DFT results

CsRbGeCl$_{4}$ in I4mm was studied in DFT-PBEsol, where its lowest optical phonon at the zone centre (negative if imaginary) equals 30.02 cm⁻¹.
Rb2NaRhF6 in Fm-3m was studied in DFT-r2SCAN, where its lowest optical phonon at the zone centre (negative if imaginary) equals 85.02 cm⁻¹.
the copper silicide Cu$_{5}$Si in P$\bar{6}$2m was studied in DFT-PBEsol, where its lowest optical phonon at the zone centre (negative if imaginary) equals 124.1 cm⁻¹.
SrNiMnZn intermetallic in R3m was studied in DFT-PBEsol, where its lowest optical phonon at the zone centre (negative if imaginary) equals 57.97 cm⁻¹.
the titanium molybdenum silicide Ti$_{3}$MoSi$_{2}$ in P4/mmm was studied in PET-MAD-S 1.6 (machine-learned potential), where its lowest optical phonon at the zone centre (negative if imaginary) equals 123.3 cm⁻¹.
LaAs2O4Br in P4/mmm was studied in DFT-PBEsol, where its lowest optical phonon at the zone centre (negative if imaginary) equals -232.0 cm⁻¹.
the mercury zinc selenide HgZn$_{2}$Se$_{3}$ in C2 was studied in PET-OMat-S (machine-learned potential), where its lowest optical phonon at the zone centre (negative if imaginary) equals 36.66 cm⁻¹, its mean lattice thermal conductivity at 300 K equals 1.182 W/(m K) and its mean lattice thermal conductivity at 300 K with a single isotope of each element equals 1.188 W/(m K).
HfTi2GeO8 in Cmmm was studied in DFT-PBEsol, where its lowest optical phonon at the zone centre (negative if imaginary) equals -26.57 cm⁻¹.
Within PET-OMat-S+D3(BJ) (machine-learned potential), the magnesium vanadium oxide MgVO$_{3}$ in Cmcm (-3% axial strain along [001] at fixed cross-section) is found to have a lowest optical phonon at the zone centre (negative if imaginary) of 57.20 cm⁻¹.
HfRhCuAl intermetallic in F$\bar{4}$3m was studied in HISS, where its lowest optical phonon at the zone centre (negative if imaginary) equals 101.4 cm⁻¹.
the sodium molybdenum aluminum fluoride NaMoAl$_{2}$F$_{6}$ in Fm$\bar{3}$m was studied in DFT-r2SCAN, where its lowest optical phonon at the zone centre (negative if imaginary) equals -137.2 cm⁻¹.
NaCuHgSnS$_{4}$ in I$\bar{4}$ was studied in DFT-PBEsol, where its lowest optical phonon at the zone centre (negative if imaginary) equals 41.62 cm⁻¹.
Within DFT-r2SCAN, the potassium tin sulfide KSnS$_{3}$ in P$\bar{1}$ (biaxially strained by -4.5% in the (001) plane, cell otherwise fixed) is found to have a lowest optical phonon at the zone centre (negative if imaginary) of 66.69 cm⁻¹.
the tantalum ruthenium oxide TaRuO$_{4}$ in Cmmm was studied in CHGNet 0.3.0 (machine-learned potential), where its lowest optical phonon at the zone centre (negative if imaginary) equals -89.00 cm⁻¹.
Within DFT-HSE06, TaRuIrAl intermetallic in Pmmm is found to have a lowest optical phonon at the zone centre (negative if imaginary) of 100.1 cm⁻¹.
WPd$_{2}$ intermetallic in Immm (biaxially strained by +3% in the (001) plane, cell otherwise fixed) was studied in EAM (force field), where its lowest optical phonon at the zone centre (negative if imaginary) equals 68.26 cm⁻¹.
TaAlCu$_{4}$ intermetallic in F$\bar{4}$3m was studied in DFT-r2SCAN, where its lowest optical phonon at the zone centre (negative if imaginary) equals 70.59 cm⁻¹.
N in C2/c (under 4 GPa pressure) was studied in r2SCAN+D3(BJ), where its lowest optical phonon at the zone centre (negative if imaginary) equals 105.2 cm⁻¹.
Within DFT-PBEsol, LaTaNbIr$_{2}$ intermetallic in I$\bar{4}$m2 is found to have a lowest optical phonon at the zone centre (negative if imaginary) of 97.77 cm⁻¹.
Mn$_{2}$OSe in I$\bar{4}$2d was studied in DFT-PBEsol (remark: not the ground state), where its lowest optical phonon at the zone centre (negative if imaginary) equals 66.55 cm⁻¹.
ZrCrAu$_{8}$ intermetallic in P4/m (using the ZrTiAu$_{8}$ cell parameters) was studied in DFT-r2SCAN, where its lowest optical phonon at the zone centre (negative if imaginary) equals 52.78 cm⁻¹.
SbTe5 in P2/m was studied in DFT-HSE06, where its lowest optical phonon at the zone centre (negative if imaginary) equals -60.32 cm⁻¹.
Within MACE-MPA-0 (machine-learned potential), CaNi$_{3}$ZnAl intermetallic in P2/m is found to have a lowest optical phonon at the zone centre (negative if imaginary) of 106.1 cm⁻¹.
Within DFT-PBEsol, NiAsS in Pmn21 is found to have a lowest optical phonon at the zone centre (negative if imaginary) of 121.9 cm⁻¹, an electron-phonon coupling constant λ of 0.389 and an electrons' mean free path at 300 K of 5.805 nm.
NiTa intermetallic in P4/nmm was studied in DFT-PBEsol, where its lowest optical phonon at the zone centre (negative if imaginary) equals 140.8 cm⁻¹.
YZrBi intermetallic in I4/mmm was studied in DFT-r2SCAN, where its lowest optical phonon at the zone centre (negative if imaginary) equals 64.15 cm⁻¹.
Within DFT-PBEsol, Mn$_{3}$Rh intermetallic in Pm$\bar{3}$m (+0.75% (001) biaxial strain) (remark: doubtful) is found to have a lowest optical phonon at the zone centre (negative if imaginary) of 155.9 cm⁻¹.
Within DFT-r2SCAN, PdAg$_{5}$ intermetallic in Cmmm (+0.8% (100) biaxial strain) is found to have a lowest optical phonon at the zone centre (negative if imaginary) of 93.06 cm⁻¹.
Within DFT-r2SCAN, Mg6Ga2N in Fm-3m is found to have a lowest optical phonon at the zone centre (negative if imaginary) of 82.29 cm⁻¹.
Within CAM-B3LYP+SOC, the potassium indium chloride K$_{2}$InCl$_{5}$ in C2 is found to have a lowest optical phonon at the zone centre (negative if imaginary) of 50.70 cm⁻¹.
Within SOGGA, MnRh2Al3 in P4/mmm (on the lattice of MnCo2Al3) is found to have a lowest optical phonon at the zone centre (negative if imaginary) of 150.9 cm⁻¹.
the zirconium aluminum antimonide ZrAlSb$_{2}$ in Amm2 was studied in PET-OMat-S (machine-learned potential), where its lowest optical phonon at the zone centre (negative if imaginary) equals 68.99 cm⁻¹.